Relaxed structures from a DFT study of these cases:
- a Ge dangling bond (backed by three O) with P in place of the Ge near the interface of GeO2 on Ge(001)
- a Ge dangling bond (backed by three O) near the interface of GeO2 on Ge(001)

They can include metastable forms and reference structures, such as a clean host or a free molecule. Learned potentials proposed many of the starting structures, and made any amorphous part.

A periodic cell (Ge123H5O63P), relaxed in HSE06:
192
Lattice="11.3532 0 0 0 11.3532 0 0.4811 -0.3806 28.5721" pbc="T T T"
O 5.001 4.85 0.12
H 4.309 9.343 0.074
O 5.77 0.559 0.559
O 3.143 2.839 0.839
O 8.566 8.239 0.795
H 11.148 5.425 1.021
Ge 7.173 1.361 1.312
Ge 2.007 7.469 1.281
Ge 9.74 9.494 1.288
Ge 1.969 1.654 1.457
Ge 4.261 4.045 1.509
Ge 10.172 4.364 1.532
Ge 3.846 9.194 1.507
Ge 7.441 7.116 1.647
Ge 0.171 8.424 2.649
Ge 8.579 11.197 2.646
Ge 2.919 5.654 2.734
Ge 3.042 11.195 2.739
Ge 0.167 2.754 2.755
Ge 5.89 2.794 2.827
Ge 5.724 8.358 2.855
Ge 8.731 5.604 3.024
Ge 10.055 1.266 4.085
Ge 4.481 1.269 4.176
Ge 1.54 4.206 4.188
Ge 1.502 9.888 4.157
Ge 7.176 9.861 4.172
Ge 7.245 4.173 4.309
Ge 4.377 6.914 4.27
Ge 10.204 7.061 4.261
Ge 3.009 2.739 5.538
Ge 8.696 2.695 5.596
Ge 2.946 8.429 5.578
Ge 8.666 8.464 5.571
Ge 11.446 11.264 5.596
Ge 0.19 5.594 5.678
Ge 5.797 5.55 5.705
Ge 5.848 11.261 5.664
Ge 1.556 1.343 6.968
Ge 10.09 4.147 7.025
Ge 7.257 7.031 7.006
Ge 4.388 9.828 7.015
Ge 7.279 1.317 7.061
Ge 4.384 4.11 7.07
Ge 1.596 7.011 7.074
Ge 10.053 9.852 7.05
Ge 2.966 -0.083 8.394
Ge 0.169 2.743 8.438
Ge 8.658 5.589 8.407
Ge 5.829 8.424 8.438
Ge 11.487 8.416 8.449
Ge 8.668 -0.092 8.5
Ge 5.838 2.719 8.464
Ge 2.998 5.572 8.485
Ge 4.383 1.304 9.848
Ge 7.254 4.184 9.839
Ge 1.579 9.842 9.831
Ge 10.118 1.33 9.883
Ge 1.566 4.148 9.894
Ge 4.44 6.996 9.88
Ge 10.061 6.986 9.861
Ge 7.226 9.836 9.895
Ge 8.694 2.797 11.247
Ge 5.765 -0.11 11.286
Ge 11.541 -0.117 11.273
Ge 3.006 2.725 11.301
Ge 5.839 5.558 11.293
Ge 11.481 5.574 11.282
Ge 3.011 8.446 11.258
Ge 8.653 8.403 11.298
Ge 7.196 1.399 12.574
Ge 1.578 7.018 12.634
Ge 1.618 1.261 12.717
Ge 4.412 4.16 12.733
Ge 10.094 4.166 12.746
Ge 7.227 6.98 12.723
Ge 10.121 9.821 12.682
Ge 4.372 9.841 12.772
Ge 8.624 -0.024 13.893
Ge 5.84 2.725 14.136
Ge 11.562 2.687 14.083
Ge 2.953 5.61 14.081
Ge 5.776 8.375 14.147
Ge 11.579 8.401 14.122
Ge 8.67 5.612 14.156
Ge 2.979 -0.111 14.276
Ge 7.31 9.87 15.314
Ge 10.06 1.256 15.386
Ge 1.618 4.12 15.489
Ge 4.51 1.271 15.648
Ge 7.247 4.17 15.551
Ge 4.264 7.025 15.61
Ge 10.177 6.978 15.55
Ge 1.543 9.786 15.733
Ge 9.167 8.954 16.57
Ge 8.938 2.901 16.778
Ge 10.883 10.779 16.757
Ge 6.018 -0.216 16.899
Ge 3.323 3.035 16.918
Ge 11.343 5.276 16.879
Ge 5.626 5.453 16.866
O 10.071 4.13 17.302
Ge 2.95 8.405 17.272
O 4.484 4.249 17.506
H 6.904 0.64 17.804
H 0.592 5.641 18.215
O 6.387 6.414 18.151
O 8.422 8.8 18.178
O 8.472 2.175 18.325
O 10.814 0.126 18.401
O 2.525 2.456 18.387
Ge 4.71 9.716 18.387
O 2.093 7.43 18.554
O 10.685 7.467 19.34
O 3.978 11.049 19.285
O 6.766 3.905 19.571
O 5.532 8.717 19.602
Ge 6.358 7.188 19.718
Ge 9.198 8.353 19.668
O 1.097 9.698 19.714
Ge 8.268 3.021 19.826
Ge 0.966 7.964 19.792
Ge 11.068 10.741 19.953
Ge 2.614 2.913 20.066
O 9.657 3.985 20.225
O 3.863 4.099 20.294
O 7.959 7.407 20.421
O 1.117 3.672 20.493
O 9.705 9.791 20.527
Ge 5.514 4.389 20.709
Ge 4.012 0.213 20.935
O 5.607 6.117 20.887
O 11.48 0.615 21.077
O 2.872 1.513 21.063
O 8.054 1.9 21.139
O 5.622 0.741 21.332
Ge 10.972 3.83 21.357
O 1.265 7.512 21.446
O 3.6 10.226 21.953
Ge 6.609 1.931 22.118
O 5.918 3.537 22.18
O 10.974 5.339 22.181
O 10.661 2.667 22.615
O 5.755 8.359 22.572
Ge 11.252 1.039 22.747
Ge 0.486 6.694 22.79
Ge 4.558 9.493 23.201
O 10.149 -0.109 23.454
O 3.432 2.863 23.643
O 10.516 7.521 23.626
O 1.339 1.004 23.718
O 7.067 1.57 23.74
O 7.772 6.4 23.716
Ge 6.191 7.155 23.786
O 1.801 6.297 23.867
H 3.952 3.573 24.032
O 4.743 6.15 24.026
O 5.269 10.798 24.106
O 3.369 8.656 24.166
Ge 2.13 2.266 24.627
Ge 9.295 6.713 24.617
Ge 3.259 6.967 24.576
Ge 6.747 0.144 24.667
O 8.186 10.479 24.665
O 1.024 3.573 24.92
P 9.634 -0.166 24.998
O 10.058 5.234 25.138
O 6.164 8.262 25.149
O 10.399 9.871 25.522
Ge 11.255 4.313 26.011
O 8.798 7.626 26.039
O 2.823 1.569 26.067
O 6.489 0.663 26.305
O 3.099 6.738 26.301
O 1.629 10.302 26.405
Ge 7.16 8.008 26.541
O 10.423 3.017 26.837
O 0.487 7.81 26.832
Ge 11.495 9.511 26.839
Ge 2.668 0.168 27.07
O 0.845 5.176 27.215
O 6.439 6.597 27.254
Ge 1.726 6.691 27.409
O 4.211 10.751 27.368
O 6.915 9.442 27.505
Ge 5.945 10.92 27.534
O 8.111 4.323 27.675
Ge 9.356 3.206 28.217
Ge 6.952 5.404 28.428
O 10.783 9.918 28.381
O 1.828 0.592 28.536
O 8.611 1.647 28.558

A periodic cell (Ge123H5O63P, charge +2), relaxed in HSE06:
192
Lattice="11.3532 0 0 0 11.3532 0 0.4811 -0.3806 28.5721" pbc="T T T"
H 4.321 9.317 0.048
O 5.002 4.841 0.108
O 5.773 0.539 0.557
O 3.144 2.832 0.84
O 8.568 8.234 0.791
H 11.156 5.42 1.008
Ge 2.002 7.453 1.239
Ge 7.173 1.353 1.279
Ge 9.744 9.489 1.259
Ge 1.963 1.645 1.43
Ge 4.264 4.039 1.489
Ge 10.168 4.357 1.49
Ge 3.845 9.174 1.475
Ge 7.44 7.1 1.613
Ge 0.179 8.41 2.633
Ge 8.586 11.195 2.633
Ge 0.158 2.752 2.734
Ge 2.914 5.657 2.721
Ge 3.047 11.179 2.713
Ge 5.896 2.783 2.817
Ge 5.726 8.35 2.834
Ge 8.733 5.59 2.999
Ge 4.481 1.258 4.144
Ge 10.058 1.261 4.062
Ge 1.504 9.881 4.129
Ge 7.176 9.856 4.138
Ge 1.538 4.199 4.156
Ge 4.383 6.908 4.248
Ge 10.202 7.05 4.227
Ge 7.249 4.167 4.287
Ge 3.008 2.733 5.528
Ge 8.701 2.687 5.591
Ge 2.946 8.424 5.569
Ge 8.665 8.456 5.56
Ge 0.097 11.257 5.584
Ge 5.799 5.545 5.697
Ge 0.193 5.592 5.668
Ge 5.848 11.25 5.655
Ge 1.557 1.335 6.948
Ge 7.278 1.308 7.04
Ge 10.097 4.142 7.005
Ge 7.26 7.023 6.988
Ge 4.39 9.819 6.996
Ge 10.053 9.847 7.025
Ge 4.386 4.105 7.05
Ge 1.598 7.006 7.055
Ge 2.967 -0.088 8.397
Ge 0.172 2.734 8.44
Ge 8.664 5.585 8.41
Ge 5.832 8.417 8.44
Ge 8.669 -0.102 8.501
Ge 5.837 2.714 8.466
Ge 3 5.564 8.486
Ge 11.487 8.415 8.451
Ge 4.384 1.299 9.839
Ge 7.255 4.18 9.828
Ge 1.579 9.839 9.821
Ge 10.117 1.323 9.872
Ge 1.568 4.141 9.884
Ge 4.439 6.993 9.87
Ge 10.066 6.985 9.851
Ge 7.228 9.829 9.885
Ge 5.767 -0.114 11.298
Ge 11.54 -0.121 11.288
Ge 3.004 2.718 11.318
Ge 8.691 2.792 11.258
Ge 5.843 5.558 11.304
Ge 11.487 5.572 11.294
Ge 3.01 8.443 11.272
Ge 8.656 8.399 11.312
Ge 7.201 1.389 12.576
Ge 1.582 7.014 12.637
Ge 1.62 1.25 12.722
Ge 4.418 4.154 12.73
Ge 10.095 4.163 12.742
Ge 7.227 6.981 12.725
Ge 10.131 9.807 12.686
Ge 4.371 9.841 12.772
Ge 8.626 -0.035 13.917
Ge 11.562 2.689 14.106
Ge 2.961 5.605 14.104
Ge 11.587 8.392 14.147
Ge 5.844 2.718 14.156
Ge 8.673 5.609 14.176
Ge 5.774 8.372 14.168
Ge 2.98 -0.115 14.301
Ge 7.3 9.869 15.33
Ge 10.062 1.253 15.392
Ge 1.615 4.126 15.499
Ge 7.245 4.172 15.554
Ge 4.258 7.035 15.621
Ge 10.174 6.978 15.564
Ge 4.513 1.268 15.659
Ge 1.546 9.784 15.748
Ge 9.16 8.956 16.596
Ge 8.929 2.893 16.802
Ge 10.88 10.784 16.783
Ge 6.017 -0.215 16.928
Ge 3.317 3.036 16.945
Ge 11.343 5.277 16.915
Ge 5.63 5.461 16.894
O 10.073 4.121 17.285
Ge 2.95 8.408 17.309
O 4.482 4.255 17.498
H 6.917 0.648 17.81
O 6.374 6.438 18.162
O 8.419 8.794 18.195
O 8.455 2.175 18.337
H 0.586 5.616 18.259
O 10.81 0.132 18.413
O 2.515 2.459 18.398
Ge 4.711 9.724 18.425
O 2.078 7.42 18.551
O 10.683 7.464 19.332
O 3.979 11.067 19.291
O 6.778 3.928 19.58
O 5.541 8.725 19.623
Ge 6.356 7.191 19.748
Ge 9.201 8.347 19.689
O 1.093 9.695 19.687
Ge 8.268 3.028 19.847
Ge 0.959 7.963 19.802
Ge 11.072 10.741 19.968
Ge 2.613 2.918 20.086
O 9.679 3.971 20.203
O 3.88 4.089 20.272
O 7.962 7.398 20.435
O 1.127 3.698 20.498
O 9.71 9.787 20.537
Ge 5.519 4.389 20.724
O 5.594 6.119 20.899
Ge 4.009 0.223 20.951
O 11.483 0.617 21.083
O 2.856 1.512 21.072
O 8.055 1.907 21.154
O 5.619 0.758 21.328
Ge 10.978 3.838 21.361
O 1.262 7.523 21.453
O 3.599 10.222 21.945
Ge 6.608 1.935 22.133
O 5.922 3.543 22.192
O 10.958 5.356 22.165
O 10.672 2.675 22.618
O 5.752 8.357 22.562
Ge 11.249 1.043 22.754
Ge 0.48 6.698 22.794
Ge 4.555 9.489 23.197
O 10.134 -0.098 23.451
O 3.446 2.844 23.631
O 10.513 7.527 23.629
O 1.335 0.995 23.726
O 7.769 6.398 23.708
O 7.063 1.573 23.753
Ge 6.188 7.152 23.774
O 1.793 6.291 23.869
H 3.973 3.548 24.019
O 4.742 6.144 24.016
O 5.26 10.797 24.102
O 3.365 8.651 24.159
Ge 2.142 2.258 24.616
Ge 9.291 6.709 24.608
Ge 3.259 6.96 24.56
Ge 6.739 0.139 24.665
O 8.178 10.474 24.669
O 1.046 3.576 24.906
P 9.623 -0.166 24.996
O 10.059 5.229 25.123
O 6.158 8.263 25.136
O 10.395 9.866 25.509
Ge 11.259 4.305 25.982
O 8.793 7.61 26.041
O 2.829 1.562 26.062
O 6.478 0.655 26.306
O 3.096 6.737 26.291
O 1.636 10.278 26.4
Ge 7.154 8.006 26.523
O 10.429 3.003 26.807
O 0.464 7.8 26.842
Ge 11.49 9.505 26.818
Ge 2.666 0.156 27.051
O 0.836 5.161 27.207
O 6.421 6.597 27.24
Ge 1.712 6.676 27.371
O 4.201 10.742 27.397
O 6.904 9.426 27.508
Ge 5.938 10.905 27.524
O 8.105 4.31 27.643
Ge 9.354 3.194 28.171
Ge 6.948 5.395 28.388
O 10.783 9.92 28.367
O 1.818 0.587 28.519
O 8.614 1.638 28.538
